Q: What does DFT-HSE06 give for a zirconium dopant on a gallium site in GaP (charge -1, spin 1, about Td symmetry, nucleus: Ga with 4 P at 2.33 to 2.37 Å, 3.91 Å from the atom with the most spin, mean of 12 alike) (remark: the isotropic part lacks core polarization)?
A: The isotropic ⁶⁹Ga hyperfine coupling a is 115 MHz and the axial ⁶⁹Ga hyperfine coupling b (A∥ = a + 2b) is 1.86 MHz.

Task: estimate the DFT-r2SCAN result for an extra Mo atom in fluorosilicate glass (SiOF) with 7% F (charge 0, mean over cells) (remark: the glass is a bond-switching model).
Answer: Bader charge of Mo (at the transition state of migration) 0.58 e and strain energy of the glass (at the transition state of migration) 2.17 eV

Task: estimate the ωB97M-V/C-PCM//B3LYP-D4 result for the solution-phase hydrolysis, assisted by acetic acid, of the Si-N bond of Si(NHSiH<sub>3</sub>)<sub>2</sub>F-NHSiH<sub>3</sub> as a cluster model of silicon nitride (3 further explicit waters, etchant at 1 mol/L, associative path) (remark: this method missed its lab check; the change with temperature is unreliable; ωB97M-V's Si-N barriers are far below those from measured etch rates).
Answer: log10 of the Eyring rate per bond in s⁻¹ (80 °C, 1 mol/L of etchant) 3.1

Task: estimate the LAK on r2SCAN geometries result for an In atom (bonded to 5 O; to 6 O without the defect; 3.18 Å from the defect) at interstitial H (charge -1; as H on metal; nearest metals In at 1.8 Å, Ga at 1.9 Å, In at 2.5 Å, Zn at 2.6 Å and In at 3.2 Å) in amorphous 2:3:1 indium-gallium-zinc oxide (remark: such values missed their lab check, which had only other elements; a learned potential made the glass; usually not the lowest form at this charge).
Answer: quadrupole coupling C_Q of ¹¹⁵In -196 MHz

Q: What does DFT (LDA) give for wurtzite ZnO co-doped with Li (4.17% of cation sites) and Y (4.17% of cation sites) (stress-free, one quasi-random Zn44Li2Y2O48 cell, lowest unconstrained path found for polarization reversal in 48 formula units) (remark: not checked against measurements)?
A: The switching barrier is 55.8 meV per formula unit.

Task: estimate the DFT-r2SCAN result for Bi at the Cu(001)/TiN(001) coincidence interface (substituting for Cu 1.4 Å from the interface plane, one solute atom per 0.83 nm², matched at 13:9 surface cells, rotated by 33.7°, TiN strained by 1.5% and 1.5%) (remark: not checked against measurements; an idealized interface, with no sites tried inside the TiN).
Answer: segregation energy from a substitutional site in bulk Cu (negative if bound) -1.02 eV

Q: What does DFT-HSE06 give for a potassium dopant on a zinc site in ordered Mg<sub>0.5</sub>Zn<sub>0.5</sub>O (space group Pmc2<sub>1</sub>, no. 26) (an ordered alloy) (remark: a further charge may be stable; not checked against measurements)?
A: The highest stable charge is 1 e and the lowest stable charge is -1 e.

Task: estimate the r2SCAN ΔSCF result for an O atom (of a hydroxyl; neighbours Ga at 1.92 Å (which has 4 O), Zn at 2.01 Å (4 O), Zn at 2.28 Å (5 O); H at 1.025 Å; 1.02 Å from the defect) at interstitial H (charge +1; as a hydroxyl; nearest metals Ga at 2.2 Å, Ga at 2.4 Å, Zn at 2.5 Å, Zn at 2.7 Å and Zn at 2.9 Å) in amorphous gallium-zinc oxide (1:2 Ga:Zn) (remark: a learned potential made the glass; without the cell's charged background, about 0.2 eV higher per unit of positive charge).
Answer: core-level O 1s binding-energy shift (relative to its element's mean in the defect-free film) 1.10 eV

Task: estimate the HSE06 on r2SCAN+rVV10 geometries result for layered hexagonal (held flat) GaN with Mg on 8.33% of the cation sites and Hf on 8.33% of the cation sites (clamped to the wurtzite phase's (0001) plane at +2% biaxial strain, one quasi-random Ga40Mg4Hf4N48 cell) (remark: this method missed its lab check).
Answer: theoretical band gap (counting any defect levels) 2.68 eV

Q: What does RPBE give for the Σ13 (320)[001] symmetric tilt grain boundary in fcc Cu (pulled along its normal at 0 K with the lateral lattice held, 50-site bicrystal 3.6 Å across at its narrowest with boundaries 13 Å apart, 450 eV cutoff, strain counted from the clean bicrystal's length, tension positive)?
A: The normal stress (at 14.25% strain) is 13.2 GPa.

Q: What does DFT-r2SCAN give for TiO<sub>2</sub> (space group P4<sub>2</sub>/mnm, no. 136) (rutile-type structure, in shear on (010) along [001], other stresses relaxed)?
A: The volume change (at 1.4% shear strain) is 0.0 %.

Q: What does ωB97X-D3(BJ) give for the reactant complex of the gas-phase oxidative addition Rh(MeCp) + CH4 → RhH(MeCp)(CH3) (triplet)?
A: The C-H distance (bond that the reaction breaks) is 1.12 Å, the C-H Mayer bond order (bond that the reaction breaks) is 0.89, the Rh-C distance (bond that the reaction forms) is 2.43 Å, the Rh-C Mayer bond order (bond that the reaction forms) is 0.24, the Rh-H distance (bond that the reaction forms) is 2.06 Å and the Rh-H Mayer bond order (bond that the reaction forms) is 0.12.